DFT results

| compound | space group | case | theory | remark | result |
|---|---|---|---|---|---|
| Ge2Si | Imma | Bi incorporated on the Ge sublattice (Bi_Ge) (next to 4 Ge), 1 of 20 replaced | PBEsol | - | computed widest band gap in the vicinity of the Fermi level 0.305 eV; computed occupied-unoccupied gap 0.000 eV |
| Y2TeO6 | R-3 | - | r2SCANh | - | computed widest band gap in the vicinity of the Fermi level 4.534 eV; computed occupied-unoccupied gap 4.534 eV |
| CsRbO6Cl2 | R3m | neutral Cl vacancy (site 1 of 2), 30-atom cell | HSE06@PBE | doubtful | computed widest band gap in the vicinity of the Fermi level 3.298 eV |
| Bi2Al4O9 | Pbam | Pb substituting for Bi, 1 in 4 | PBE | - | computed widest band gap in the vicinity of the Fermi level 2.580 eV; computed occupied-unoccupied gap 0.000 eV |